At the r²SCAN+rVV10 level, the reaction O-H* + MoO2Cl2 → O-MoO2Cl* + HCl at a full inhibitor layer of (dimethylamino)trimethylsilane (bound by SiMe3(NMe2) + H* → SiC3H9* + C2H7N; 2.5 per nm²), less one molecule per cell, on OH-terminated amorphous HfO2 (6.7 OH nm⁻²) (1.19 nm² of surface per supercell) (remark: one patch of a glass that a learned potential made) shows an atoms-in-molecules (AIM) charge of the reacting O atom at the transition state of -1.20 e, an atoms-in-molecules (AIM) charge of the reacting H atom at the transition state of 0.57 e, an atoms-in-molecules (AIM) charge of the reacting Mo atom at the transition state of 2.60 e and an atoms-in-molecules (AIM) charge of the reacting Cl atom at the transition state of -0.70 e. According to r²SCAN+rVV10, the reaction Si2H6 → SiH2(SiH3)* + H* (opening one of the surface's Si-O bonds) on amorphous SiO2 dried to 1.4 free OH per nm², with strained Si atoms exposed (1.45 nm² of surface per supercell) (remark: one patch of a glass that a learned potential made; the slab has a lower form) has an atoms-in-molecules (AIM) charge of the reacting O atom at the transition state of -1.67 e and an atoms-in-molecules (AIM) charge of the reacting H atom at the transition state of -0.76 e. According to r²SCAN+rVV10, the reaction O-H* + MoCl5 → O-MoCl4* + HCl at a full inhibitor layer of pyrrole (bound by pyrrole + OH* → C4H4N* + H2O; 2.7 per nm²), less one molecule per cell, on amorphous Al2O3 with 7.2 OH per nm² (1.11 nm² cell) (remark: an unconfirmed saddle; one patch of a glass that a learned potential made; the slab has a lower form) has an atoms-in-molecules (AIM) charge of the reacting O atom at the transition state of -1.32 e, an atoms-in-molecules (AIM) charge of the reacting H atom at the transition state of 0.46 e, an atoms-in-molecules (AIM) charge of the reacting Mo atom at the transition state of 2.07 e and an atoms-in-molecules (AIM) charge of the reacting Cl atom at the transition state of -0.47 e.